With r2SCAN, we obtain for a hydrogen interstitial in zinc-blende CdTe (#216) (charge -1, atom: Te with 4 Cd at 2.80 to 3.33 Å, 5.3 Å from the defect) a ground-state Bader charge of Te of -0.58 e and a Te Bader charge variation ΔQ with respect to the perfect lattice of 0.02 e.